Simulation summary

Calculations on randomly placed Ge atoms on Si sites in nickel monosilicide (Pnma, No. 62) (defect-to-lattice-site ratio 12.0:100, corresponding to 24% of the silicon positions) with PBEsol yield an electronic density of states at the Fermi energy, N(E_F) of 0.28 states/(eV atom). Calculations on gas-phase SiH₃⁺ formation via e⁻ + SbH₂(SiH₃) → SbH₂ + SiH₃⁺ + 2e⁻ with r²SCAN-D4//ωB97X-D3(BJ) (remark: not checked against measurements) yield a thermochemical threshold E_th(0 K) of 10.65 eV.